Computed values

Formula	Symmetry	Case	Method	Remark	Electron affinity χ [eV]	experiment
ilmenite-type LiAsO3	-	(11-20) facet, 4.8 Å film	LDA	-	4.45	-
MoW2S3Se3	Cm	atomically thin sheet, 2 layers	SCAN	doubtful	4.27	-
GeSb2Te4	R3m	atomically thin sheet, 1 layer	rev-vdW-DF2	doubtful	4.38	-
ordered Ga0.5Al0.5P0.5Sb0.5	-	(11-20)-oriented slab, about 8 Å thick (on the ordered crystal's own axes), with N for the outermost Sb	PBE	-	3.94	-
Tl3AsSe3	R3m	(11-20) facet, 9.7 Å film	PBEsol	-	3.63	-
TaLaO4	C2/m	(110) facet, 7.7 Å film	PBE	-	1.84	-
SnSSe	P2/m	atomically thin sheet, 2 layers	PBEsol+D3	-	5.25	-
SnBaS2	P21/c	(010) facet, 12.1 Å film	HSE06@PBE	-	1.68	-
BN	Fmm2	sheet, 4 layers	PBE	-	1.99	BN (cubic, F-43m): electron affinity -0.3 eV
SrSO3	P21/m	(010) surface, 7.9 Å film	r2SCAN	-	1.36	-
In2SeS	P3m1	sheet, 1 layer	LDA	doubtful	4.76	-
Y2O3	R-3c	(0001) facet, 10.1 Å film	PBE	-	1.23	Y2O3 (Ia-3): electron affinity 1.84 eV